Q: What does DFT-r2SCAN give for tetragonal MgIr4Zn8 in #139?
A: The C_abs/V of a small sphere in water (400–700 nm) is 29 μm²/μm³ and the C_abs/V of a small sphere in water (700–1350 nm) is 7.0 μm²/μm³.

Q: What does r²SCAN shifted to the HSE06 gap give for monoclinic RbAl(SO4)2 in #12?
A: The refractive index for 589 nm light polarised parallel to the a-axis is 1.55, the n (E ∥ b, λ = 589 nm) is 1.55 and the refractive index at 589 nm normal to the ab plane is 1.57.

Q: What does DFT-HSE06 give for tetragonal CdThV2O8 in #119?
A: The calculated minimum direct band gap is 4.61 eV, the calculated E_g^SOC is 4.62 eV and the calculated direct band gap with SOC is 4.62 eV.

Task: estimate the DFT-r2SCAN result for orthorhombic MgCo6Ga5 in #71.
Answer: Co–Ga nearest-neighbor distance 2.45 Å and Mg–Co nearest-neighbor distance 2.54 Å

Q: What does DFT-r2SCAN give for trigonal RaHfTeO6 in #163?
A: The O 2p electron count per atom (filled states) is 5.1 and the occupied O 2p band center relative to the valence band maximum is -1.89 eV.

Task: estimate the DFT-r2SCAN result for rhombohedral LaPdPtIn in #160.
Answer: C_abs/V of a small sphere in water (400–700 nm) 21 μm²/μm³ and C_abs/V of a small sphere in water (700–1350 nm) 6.3 μm²/μm³

Task: estimate the r²SCAN+rVV10 result for monoclinic Ba6OSe3S2 in #12.
Answer: average partial charge on barium by Bader partitioning 1.44 e, average partial charge on oxygen by Bader partitioning -1.50 e, average partial charge on selenium by Bader partitioning -1.42 e and average partial charge on sulfur by Bader partitioning -1.45 e

Q: What does DFT-r2SCAN give for tetragonal Zr2Ni9Al in #123?
A: The free-carrier plasma frequency is 2.36 eV, the root mean square (RMS) electron velocity on the Fermi surface is 2.49 ×10⁵ m/s, the ρ_0 × λ is 33.7 ×10⁻¹⁶ Ω m², the ω_p,min is 2.13 eV, the ħω_p (max) is 2.46 eV and the resistivity scaling figure of merit ρλ for the best axis is 30.6 ×10⁻¹⁶ Ω m².

Q: What does DFT-r2SCAN give for tetragonal Y2Ir4Ga3Al in #115?
A: The imaginary part of the dielectric constant due to interband transitions at 3 eV is 15 and the imaginary part of the dielectric constant due to interband transitions at 5 eV is 6.6.

Task: estimate the DFT-r2SCAN result for Ti2NiRhSb2 in R3m.
Answer: Sb 5s electron count per atom (filled states) 1.5, DOS-weighted average of E − E_F over occupied Sb 5s states -11.10 eV, Sb 5p electron count per atom (filled states) 3.8 and DOS-weighted average of E − E_F over occupied Sb 5p states -4.52 eV

Task: estimate the DFT-r2SCAN result for IrPtZn6 in Pmm2.
Answer: Zn–Zn nearest-neighbor distance 2.55 Å, Ir–Zn nearest-neighbor distance 2.61 Å and Pt–Zn nearest-neighbor distance 2.65 Å

Q: What does DFT-r2SCAN give for tetragonal Ti3RhP2 in #115?
A: The heat of formation is -1.14 eV per atom.

Task: estimate the r²SCAN+rVV10 result for cubic La8GeSe7 in #225 (remark: metallic, and in good metals electrons carry most of the heat).
Answer: ratio of bulk modulus to shear modulus 1.90, P-wave velocity V_P 4.44 km s⁻¹, transverse sound velocity 2.47 km s⁻¹, average sound velocity 2.75 km s⁻¹, T_D 268 K and minimum phonon thermal conductivity 0.56 W/m-K

Q: What does DFT-r2SCAN give for Ca3Pt4Ge4 in Immm?
A: The average Bader volume per Ca atom is 13.7 Å^3, the average Bader volume per Pt atom is 26.0 Å^3 and the average Bader volume per Ge atom is 19.5 Å^3.

Task: estimate the r²SCAN+U result for SrCo2Fe(PO4)3 in Imma.
Answer: bulk elastic modulus 117 GPa

Q: What does r²SCAN+rVV10 give for orthorhombic BaTeSe3 in #62?
A: The m_h* along c is 0.58 mₑ, the m_h* (∥ b) is 0.98 mₑ and the hole eff. mass (a direction) is 2.4 mₑ.

Task: estimate the DFT-r2SCAN result for La2Cu4GaSi3 in P-4m2.
Answer: bulk elastic modulus 108 GPa

Task: estimate the DFT-r2SCAN result for orthorhombic Pd6PtIn2 in #69.
Answer: V_zz at the In nucleus -3.62 ×10²¹ V/m², indium electric field gradient (EFG) asymmetry parameter 0.95, abs(C_Q) for In 67.6 MHz and highest ν_NQR(In) 10.4 MHz

Q: What does r²SCAN+rVV10 give for orthorhombic RbTlCl2F2 in #63?
A: The energy separation between the two highest valence bands is 0.00 eV.

Task: estimate the r²SCAN+rVV10 result for orthorhombic Ba2HgAsP in #36.
Answer: energy separation between the two highest valence bands 0.14 eV

Q: What does DFT-r2SCAN give for orthorhombic YSc2RhGa3Ge2 in #38 (remark: metallic, and in good metals electrons carry most of the heat)?
A: The ratio of bulk modulus to shear modulus is 1.52, the P-wave velocity V_P is 5.52 km s⁻¹, the transverse sound velocity is 3.27 km s⁻¹, the average sound velocity is 3.62 km s⁻¹, the T_D is 412 K and the minimum phonon thermal conductivity is 0.98 W/m-K.

Q: What does DFT-r2SCAN give for hexagonal Zr3Ti2Ir3 in #193?
A: The average partial charge on zirconium by Bader partitioning is 1.39 e, the average partial charge on titanium by Bader partitioning is 1.34 e and the average partial charge on iridium by Bader partitioning is -2.28 e.

Task: estimate the DFT-r2SCAN result for hexagonal Rb2TcH9 in #189.
Answer: Rb 4p electron count per atom (filled states) 6.0, occupied Rb 4p band center relative to the valence band maximum -8.83 eV, Tc 4d electron count per atom (filled states) 6.2, occupied Tc 4d band center relative to the valence band maximum -1.23 eV, H 1s electron count per atom (filled states) 1.2 and occupied H 1s band center relative to the valence band maximum -1.15 eV

Task: estimate the DFT-r2SCAN result for tetragonal Sr2PdCu3Sn4 in #115.
Answer: unscreened intraband plasma energy 5.21 eV, minimum unscreened plasma energy over polarizations 3.24 eV, position of the lowest plasmon resonance 12.21 eV, plasmonic FOM (−Re ε/Im ε) at 633 nm 0.98, fraction of incident sunlight absorbed by an opaque specimen 35 % and daylight transmission at 10 nm thickness 48 %